Simulation summary

Task: estimate the BEEF-vdW result for V3Ba2O9 (space group P21) (biaxial ε∥ = -0.5%, (001) plane).
Answer: net magnetic moment μ 0.07 Bohr magnetons per atom

Task: estimate the HSE06 result for β-Ti4Bi2O11 (uniaxially strained by -1% along [010]).
Answer: lowest Γ-point phonon frequency excluding acoustic modes (imaginary reported as negative) -53.70 cm^-1

Task: estimate the WC result for PtHfO4 (space group I41md).
Answer: volume per atom 11.7 Å3/atom

Task: estimate the optB88-vdW result for In4N2PAs (space group I-4) (biaxial ε∥ = +1.5%, (001) plane).
Answer: energy relative to the unstrained structure 2.493 meV per atom and mean in-plane stress σ∥ (positive = tensile) 1.283 GPa